Computed values

Cu3In3O8 (space group P21/c) | DFT (r2SCAN) | mean Bader effective charge Q$_{B}$ of Cu 1.18 e | mean Bader effective charge Q$_{B}$ of In 1.97 e | mean Bader effective charge Q$_{B}$ of O -1.18 e
TiCo$_{6}$Zn$_{5}$ (space group P2/m) | DFT (r2SCAN) | mean Bader effective charge Q$_{B}$ of Ti 1.34 e | mean Bader effective charge Q$_{B}$ of Co -0.25 e | mean Bader effective charge Q$_{B}$ of Zn 0.03 e
ZrCuGaGe (space group P4/nmm) | DFT (r2SCAN) | mean Bader effective charge Q$_{B}$ of Zr 1.47 e | mean Bader effective charge Q$_{B}$ of Cu -0.23 e | mean Bader effective charge Q$_{B}$ of Ga -0.41 e | mean Bader effective charge Q$_{B}$ of Ge -0.83 e
Ru$_{5}$RhAl$_{6}$ (space group Cmmm) | DFT (r2SCAN) | mean Bader effective charge Q$_{B}$ of Ru -2.09 e | mean Bader effective charge Q$_{B}$ of Rh -1.99 e | mean Bader effective charge Q$_{B}$ of Al 2.07 e
IrPt$_{4}$Cu$_{3}$ (space group I4/mmm) | DFT (r2SCAN) | mean Bader effective charge Q$_{B}$ of Ir 0.04 e | mean Bader effective charge Q$_{B}$ of Pt -0.32 e | mean Bader effective charge Q$_{B}$ of Cu 0.41 e
CaLaMgNbO$_{6}$ (space group Cm) | DFT (r2SCAN) | mean Bader effective charge Q$_{B}$ of Ca 1.62 e | mean Bader effective charge Q$_{B}$ of La 2.15 e | mean Bader effective charge Q$_{B}$ of Mg 1.76 e | mean Bader effective charge Q$_{B}$ of Nb 2.84 e | mean Bader effective charge Q$_{B}$ of O -1.39 e
MgPdAg (space group P6$_{3}$/mmc) | DFT (r2SCAN) | mean Bader effective charge Q$_{B}$ of Mg 1.58 e | mean Bader effective charge Q$_{B}$ of Pd -1.16 e | mean Bader effective charge Q$_{B}$ of Ag -0.42 e
BaLaCu$_{10}$ (space group Pmmm) | DFT (r2SCAN) | mean Bader effective charge Q$_{B}$ of Ba 1.16 e | mean Bader effective charge Q$_{B}$ of La 1.49 e | mean Bader effective charge Q$_{B}$ of Cu -0.26 e
Y$_{3}$Fe$_{8}$Ni (space group R-3m) | DFT (r2SCAN) | mean Bader effective charge Q$_{B}$ of Y 1.51 e | mean Bader effective charge Q$_{B}$ of Fe -0.43 e | mean Bader effective charge Q$_{B}$ of Ni -1.05 e
MgMn$_{5}$Cr(PO$_{4}$)$_{6}$ (space group P1) | r2SCAN+U | mean Bader effective charge Q$_{B}$ of Mg 1.78 e | mean Bader effective charge Q$_{B}$ of Mn 1.82 e | mean Bader effective charge Q$_{B}$ of Cr 2.01 e | mean Bader effective charge Q$_{B}$ of P 3.90 e | mean Bader effective charge Q$_{B}$ of O -1.51 e
Mg$_{2}$CuIn$_{8}$ (space group P4/mmm) | DFT (r2SCAN) | mean Bader effective charge Q$_{B}$ of Mg 1.44 e | mean Bader effective charge Q$_{B}$ of Cu -0.35 e | mean Bader effective charge Q$_{B}$ of In -0.32 e
Sc$_{6}$ZnP$_{2}$ (space group P-62m) | DFT (r2SCAN) | mean Bader effective charge Q$_{B}$ of Sc 1.23 e | mean Bader effective charge Q$_{B}$ of Zn -2.79 e | mean Bader effective charge Q$_{B}$ of P -2.28 e
LiMgAl3H12 (space group P21/c) | DFT (r2SCAN) | mean Bader effective charge Q$_{B}$ of Li 0.90 e | mean Bader effective charge Q$_{B}$ of Mg 1.69 e | mean Bader effective charge Q$_{B}$ of Al 2.31 e | mean Bader effective charge Q$_{B}$ of H -0.79 e
BiCuPtSe3 (space group P212121) | DFT (r2SCAN) | mean Bader effective charge Q$_{B}$ of Bi 1.05 e | mean Bader effective charge Q$_{B}$ of Cu 0.42 e | mean Bader effective charge Q$_{B}$ of Pt -0.09 e | mean Bader effective charge Q$_{B}$ of Se -0.46 e
KYSe$_{2}$ (space group R-3m) | r2SCAN+rVV10 | mean Bader effective charge Q$_{B}$ of K 0.80 e | mean Bader effective charge Q$_{B}$ of Y 1.98 e | mean Bader effective charge Q$_{B}$ of Se -1.39 e
Mo$_{3}$CoB$_{3}$ (space group Cmcm) | DFT (r2SCAN) | mean Bader effective charge Q$_{B}$ of Mo 0.82 e | mean Bader effective charge Q$_{B}$ of Co -0.26 e | mean Bader effective charge Q$_{B}$ of B -0.73 e
YHf$_{2}$Cu$_{6}$ (space group P6/mmm) | DFT (r2SCAN) | mean Bader effective charge Q$_{B}$ of Y 1.53 e | mean Bader effective charge Q$_{B}$ of Hf 1.50 e | mean Bader effective charge Q$_{B}$ of Cu -0.76 e
Rb2LiSb (space group Cmcm) | r2SCAN+rVV10 | mean Bader effective charge Q$_{B}$ of Rb 0.71 e | mean Bader effective charge Q$_{B}$ of Li 0.84 e | mean Bader effective charge Q$_{B}$ of Sb -2.25 e
C$_{16}$H$_{15}$FN$_{2}$Pd (space group C2/c) | r2SCAN+rVV10 | mean Bader effective charge Q$_{B}$ of N -1.27 e | mean Bader effective charge Q$_{B}$ of H 0.09 e | mean Bader effective charge Q$_{B}$ of Pd 0.70 e | mean Bader effective charge Q$_{B}$ of C 0.08 e | mean Bader effective charge Q$_{B}$ of F -0.77 e
YScHf$_{2}$P$_{4}$ (space group P2/m) | DFT (r2SCAN) | mean Bader effective charge Q$_{B}$ of Y 1.76 e | mean Bader effective charge Q$_{B}$ of Sc 1.67 e | mean Bader effective charge Q$_{B}$ of Hf 1.87 e | mean Bader effective charge Q$_{B}$ of P -1.79 e
Ni$_{13}$Cu$_{3}$ (space group Amm2) | DFT (r2SCAN) | mean Bader effective charge Q$_{B}$ of Ni -0.01 e | mean Bader effective charge Q$_{B}$ of Cu 0.03 e
Sc$_{3}$NiRu$_{2}$ (space group Cmmm) | DFT (r2SCAN) | mean Bader effective charge Q$_{B}$ of Sc 1.48 e | mean Bader effective charge Q$_{B}$ of Ni -1.24 e | mean Bader effective charge Q$_{B}$ of Ru -1.61 e
C13H9CoNO5 (space group C2/c) | r2SCAN+rVV10 | mean Bader effective charge Q$_{B}$ of N -0.75 e | mean Bader effective charge Q$_{B}$ of H 0.09 e | mean Bader effective charge Q$_{B}$ of Co 1.49 e | mean Bader effective charge Q$_{B}$ of C 0.32 e | mean Bader effective charge Q$_{B}$ of O -1.15 e
ScAu3Zn2 (space group P-3m1) | DFT (r2SCAN) | mean Bader effective charge Q$_{B}$ of Sc 1.68 e | mean Bader effective charge Q$_{B}$ of Au -0.89 e | mean Bader effective charge Q$_{B}$ of Zn 0.50 e